DFT results

Task: estimate the DFT (LDA) result for H3LiO2 in #12 ((001) biaxial strain, ε = +0.75%).
Answer: strain energy 0.153 meV per atom and avg. in-plane stress (+ = tension) 0.518 GPa